Simulation summary

DFT (PBEsol) predicts that CuHg2BS4 (I-4) (remark: doubtful: the gap is so narrow that the bands may be inverted) has an electron effective mass m* of 0.07 m_e.

r2SCAN+D4 gives Cs2MgI3Cl (Immm) an electron effective mass m* of 0.45 m_e.

DFT (PBEsol) gives K3La3S3TeSe2 (Cm) (remark: doubtful) an electron effective mass m* of 0.65 m_e.

WC predicts that half-Heusler TaPtGa has an electron effective mass m* of 0.19 m_e.

DFT (PBEsol) gives RbBeBr2Cl (Cmc21) an electron effective mass m* of 0.39 m_e.

DFT (PBEsol) gives Sc4In2YN7 (R3m) an electron effective mass m* of 0.47 m_e.

r2SCAN+D3(BJ) gives AlAsSiS (P3m1) an electron effective mass m* of 0.52 m_e.

TM predicts that Li2BeSnSe4 (I-4) (remark: doubtful) has an electron effective mass m* of 0.34 m_e.